Computed values

Co replacing B in cubic boron nitride (lowest formation energy configuration for each q) was studied in DD-r2SCAN (remark: the spin is unsure; not checked against measurements), where its Ω_rel at q = 0 equals 8.5 Å³, its lower bound over defect orientations of the formation energy change per unit tensile biaxial strain in the (001) plane, defect charge 0 equals -437 meV/%, its biaxial strain coefficient of the defect formation energy ((001) plane, tensile positive), highest value over all orientations, charge state 0 equals -294 meV/%, its minimum ∂E_form/∂ε over orientations, uniaxial tension along [110] with lateral relaxation, charge state 0 equals -220 meV/% and its dE_f/dε for uniaxial stress ∥ [110] (ε > 0 in tension, q = 0, max. over orientations) equals -148 meV/%.

The vacancy-Al pair (V_O–Al_Si) in alpha-quartz silicon dioxide (P3_221) (lowest formation energy configuration for each q) was studied in r²SCAN (remark: not checked against measurements), where its relaxation volume ΔV_rel of the +1 charge state, Fermi energy at the valence band edge equals 5.0 Å³, its ΔV_rel (q = +1, EF = EC) equals 19.9 Å³, its slope of defect formation energy vs. (001) biaxial tensile strain, charge state +1, Fermi level at VBM equals -15 meV/%, its strain derivative of the defect formation energy for uniaxial stress along [100] (tensile strain positive), charge state +1, EF at the VBM, minimum over defect orientations equals -29 meV/% and its formation energy change per unit tensile strain under [100] uniaxial stress, highest value over orientations, q = +1, EF at the valence band maximum equals 8 meV/%.

Within HSE, a Ge-vacancy complex (V_Si–Ge_Si) in c-elemental silicon (lowest formation energy configuration for each q) is found to have a relaxation volume ΔV_rel of the +1 charge state, Fermi energy at the valence band edge of -7.6 Å³, a ΔV_rel (q = +1, EF = EC) of -10.5 Å³, a minimum dE_f/dε over defect orientations for biaxial tensile strain in the (001) plane, q = +1, EF at the VBM of 26 meV/%, a max. slope of formation energy vs. (001) biaxial tensile strain across orientational variants of the defect, q = +1, EF = VBM of 118 meV/%, a strain derivative of the defect formation energy for uniaxial stress along [110] (tensile strain positive), charge state +1, EF at the VBM, minimum over defect orientations of -13 meV/% and a formation energy change per unit tensile strain under [110] uniaxial stress, highest value over orientations, q = +1, EF at the valence band maximum of 108 meV/%.

Off-center substitutional O at the Si site in cobalt monosilicide (CoSi) (P2_13) was studied in r²SCAN (remark: it's magnetic in only some functionals), where its point-defect relaxation volume from a 216-site supercell calculation equals 4.9 Å³, its separation between the defect atom and its nearest Si neighbour equals 1.69 Å, its displacement of the O defect atom from its site center equals 1.15 Å and its Bader charge of the O defect atom equals -1.38 e.

Within GGA-PBEsol, Pd replacing Ti in rock-salt titanium monocarbide (Fm-3m) (remark: not checked against measurements) is found to have a defect relaxation volume of 0.9 Å³, a dE_f/dε for biaxial strain in the (001) plane, tension positive of -24 meV/% and a ∂E_form/∂ε for [100] uniaxial loading with free lateral relaxation, tensile strain positive of -10 meV/%.

Within HSEsol, Ni replacing Y in cubic yttrium(III) oxide (Ia-3) (lowest formation energy configuration for each q) (remark: not checked against measurements) is found to have a relaxation volume ΔV_rel of the -1 charge state, Fermi energy at the valence band edge of -7.3 Å³ and a ΔV_rel (q = -1, EF = EC) of -11.6 Å³.

Pt replacing Zr in monoclinic zirconium oxide (P2_1/c) (lowest formation energy configuration for each q) was studied in HSE (remark: not checked against measurements), where its Ω_rel at q = 0 equals -1.2 Å³, its dE_f/dε for biaxial strain in the (001) plane, tension positive, q = 0 equals 93 meV/% and its strain coefficient of the formation energy for uniaxial stress along [100], tension positive, charge state q = 0 equals -4 meV/%.

Within HSE, Mg on Hf's site in monoclinic HfO2 (P21/c) (in its lowest form at each charge) (remark: not checked against measurements) is found to have a relaxation volume ΔV_rel of the -2 charge state, Fermi energy at the valence band edge of 1.6 Å³, a ΔV_rel (q = -2, EF = EC) of 1.4 Å³, a slope of defect formation energy vs. (001) biaxial tensile strain, charge state -2, Fermi level at VBM of -68 meV/% and a dE_f/dε (uniaxial stress ∥ [100], tensile ε > 0, q = -2, EF = E_VBM) of -82 meV/%.

Within r²SCAN, B on C's site next to Si on C's site in C (Fd-3m) (in its lowest form at each charge) (remark: the pair may not be bound) is found to have a relaxation volume ΔV_rel of the -1 charge state, Fermi energy at the valence band edge of 10.8 Å³, a ΔV_rel (q = -1, EF = EC) of 10.0 Å³, a slope of defect formation energy vs. (001) biaxial tensile strain, charge state -1, Fermi level at VBM of -545 meV/%, a strain derivative of the defect formation energy for uniaxial stress along [110] (tensile strain positive), charge state -1, EF at the VBM, minimum over defect orientations of -271 meV/% and a formation energy change per unit tensile strain under [110] uniaxial stress, highest value over orientations, q = -1, EF at the valence band maximum of -267 meV/%.

Within r²SCAN, Al on Zr's site in Zr4Al3 (P6/mmm) (site of multiplicity 2 and symmetry -6m2) is found to have a point-defect relaxation volume from a 112-site supercell calculation of -6.2 Å³ and a Bader charge on the Al antisite of -0.37 e.

Within r²SCAN, the vacancy-F pair (V_Ti–F_O) in anatase (titania) (lowest formation energy configuration for each q) (remark: not checked against measurements) is found to have a relaxation volume ΔV_rel of the -3 charge state, Fermi energy at the valence band edge of 1.3 Å³, a ΔV_rel (q = -3, EF = EC) of 3.0 Å³, a slope of defect formation energy vs. (001) biaxial tensile strain, charge state -3, Fermi level at VBM of -284 meV/%, a strain derivative of the defect formation energy for uniaxial stress along [100] (tensile strain positive), charge state -3, EF at the VBM, minimum over defect orientations of -119 meV/% and a formation energy change per unit tensile strain under [100] uniaxial stress, highest value over orientations, q = -3, EF at the valence band maximum of -111 meV/%.

Within r²SCAN, the O-B pair (O_i–B_Si) in 4H-carborundum (P6_3mc) (lowest formation energy configuration for each q) (remark: not checked against measurements) is found to have an Ω_rel at q = 0 of 5.7 Å³, a dE_f/dε for biaxial strain in the (001) plane, tension positive, q = 0 of -140 meV/%, a minimum ∂E_form/∂ε over orientations, uniaxial tension along [100] with lateral relaxation, charge state 0 of -124 meV/% and a dE_f/dε for uniaxial stress ∥ [100] (ε > 0 in tension, q = 0, max. over orientations) of 80 meV/%.